crystal; space group; system; theory; remark; result
monoclinic ZrO2 of space group P21/c doped with Y (12.5% of cation sites) and Ti (6.25% of cation sites), compensated by vacancies on 3.12% of O sites; -; relaxed lattice parameters and positions (zero stress), one Zr26Y4Ti2O62 SQS, no configurational averaging; DFT-PBEsol; "not checked against measurements; the polar phase is strongly distorted"; energy relative to the polar Pca21 phase -27.9 meV per formula unit
breakdown of CCHC(CC)CHCHCC* into CCHCCHCHCC* and C2* on an Ru(0001) surface carrying a preadsorbed O layer of 7.9 atoms per nm²; -; slab cell with a surface area of 1.02 nm²; RPBE//rev-vdW-DF2; "not checked against measurements; the layer rearranges into a higher form than its reference, and a lower one may exist"; reaction energy (each species adsorbed separately) 0.83 eV
polar dissociation of an isolated IrH2F2 molecule to IrH2F⁺ and F⁻ by electron impact; -; -; PBE0-D3(BJ)//ωB97X-D3(BJ); not checked against measurements; thermochemical threshold energy at 0 K 10.35 eV
a-InGaZnO4 obtained at a quenching rate of 3 K ps⁻¹; -; "O atom (bonded to 2 Ga and 1 Zn; 3.78 Å from the defect) at an O vacancy (charge +2; the missing O was bonded to 1 In, 1 Ga and 2 Zn; nearest metals Ga at 1.9 Å, In at 2.1 Å, Zn at 2.5 Å, Zn at 2.5 Å and In at 3.7 Å)"; HSE06 on r²SCAN geometries; "such values missed their lab check; a learned potential made the glass"; quadrupole coupling C_Q of ¹⁷O 5.68 MHz
MgIn3; No. 221; r2SCAN-optimized geometry; LAK + Boltzmann transport with a constant relaxation time; "the same calculation in r2SCAN missed its lab check on Hall coefficients for a constant mean free path; the mean Hall coefficient's sign depends on the scattering that is assumed"; ordinary weak-field Hall coefficient at 295 K (negative if electron-like) -0.046 ×10⁻¹⁰ m³/C
the gas-phase dissociative ionization e⁻ + CHI → CH + I⁺ + 2 e⁻; -; -; PBE0-D3(BJ)//ωB97X-D3(BJ); a ground state's spin is unsure; thermochemical threshold energy at 0 K 13.17 eV
NbNiAs; No. 62; after r2SCAN structural relaxation, unit cell with b < a < c; HSE06 + Boltzmann transport with a constant mean free path; the same calculation in r2SCAN missed its lab check; "ordinary weak-field Hall coefficient at 295 K (negative if electron-like) (field along a) 38.0 ×10⁻¹⁰ m³/C; ordinary weak-field Hall coefficient at 295 K (negative if electron-like) (field along b) 45.1 ×10⁻¹⁰ m³/C; ordinary weak-field Hall coefficient at 295 K (negative if electron-like) (field along c) -20.9 ×10⁻¹⁰ m³/C; ordinary weak-field Hall coefficient at 295 K (negative if electron-like) (averaged over directions) 20.8 ×10⁻¹⁰ m³/C"
wurtzite GaN alloyed with Er at 4.17% of the cation sites; -; zero stress, one Ga46Er2N48 SQS supercell, best unconstrained minimum-energy path found for switching 48 f.u.; HSE06 on r²SCAN+rVV10 geometries; 4f levels left out; calculated band gap (at the transition state) 3.04 eV
Pca21-phase ZrO2 doped with 6.25% Y and 6.25% Sc (cation-site basis) and containing 3.12% compensating O vacancies (O-site basis); -; all stresses relaxed to zero, one SQS model Zr28Y2Sc2O62, homogeneous (not domain-wall) switching with polar and spacer layers swapped; DFT-PBEsol; "the same calculation in r2SCAN+rVV10 missed its lab check; a more distorted form of the stress-free polar phase is lower; real films switch at far lower fields"; "intrinsic coercive field from the path's steepest slope (forward) 6.3 MV/cm; intrinsic coercive field from the path's steepest slope (backward) 3.7 MV/cm"
H2Se adsorbed on bare α-Al2O3(0001); -; coverage 0.73 per nm², reacted: split into SeH (on Al) and H (on O), 1 Se-H bond opened; rev-vdW-DF2//r²SCAN+rVV10; "not checked against measurements; other products may be lower"; reactive adsorption energy from the gas (negative if exothermic) -1.54 eV
amorphous In-Ga-Zn oxide (In:Ga:Zn = 2:1:3); -; O atom (bonded to 1 In, 2 Ga and 1 Zn at 1.87 to 2.31 Å), defect-free, quenched sample 1; r²SCAN with semicore states; "such values missed their lab check; a learned potential made the glass"; quadrupole coupling C_Q of ¹⁷O 2.18 MHz
gas-phase ion-pair formation e⁻ + MoMeCl4 → MoMeCl3⁺ + Cl⁻ + e⁻; -; -; CCSD(T)//ωB97X-D3(BJ); "not checked against measurements; some of this molecule's thresholds have a large triples correction"; thermochemical threshold energy at 0 K 7.05 eV
pristine NiAl(110); -; "F atom (bonded to C; one of 3 alike) of intact adsorbed CF3COOH, coverage 1.08 × 10¹⁴ cm⁻²"; RPBE ΔSCF on r²SCAN+rVV10 geometries; not checked against measurements; core-level F 1s binding-energy shift (relative to F bonded to C in gaseous CF3COOH, after adding the adsorbate-free surface's work function) -2.31 eV
amorphous oxide with a metal composition of In:Ga:Zn = 3:2:1; -; "In atom (neighbours O at 2.03, 2.05, 2.17, 2.21, 2.31 and 2.47 Å; nearest metal In at 3.07 Å; 4.82 Å from the defect) at an O vacancy (charge +1; the missing O was bonded to 2 In, 1 Ga and 1 Zn; nearest metals Ga at 2.0 Å, Zn at 2.5 Å, In at 2.7 Å, In at 3.1 Å and In at 3.6 Å)"; LAK on r²SCAN geometries; "not checked against measurements; a learned potential made the glass; it may ionize in a larger cell; the isotropic part lacks core polarization; this form is never the stable one in HSE06"; "isotropic ¹¹⁵In hyperfine coupling 155 MHz; principal ¹¹⁵In hyperfine value (smallest in size) 152 MHz; principal ¹¹⁵In hyperfine value (middle in size) 152 MHz; principal ¹¹⁵In hyperfine value (largest in size) 160 MHz"
titanium at the [1-10] tilt Σ11 (332) symmetric coincidence-site-lattice grain boundary in FCC Cu; -; solute concentration at the boundary of 1 atom/1.20 nm²; DFT-r2SCAN; not checked against measurements; free-surface segregation energy from a substitutional site in bulk Cu (negative if bound) (solute left where the cleavage finds it) 0.12 eV
adsorbed Ir monomer on the p(2×2) buckled-dimer phase of clean Ge(100); -; -; DFT-PBEsol; "the same calculation in r2SCAN+rVV10 missed its lab check on metal adatoms; the adatom is metastable, as it's lower once it enters or rearranges the surface"; adsorption energy from the free atom (negative if bound) -6.509 eV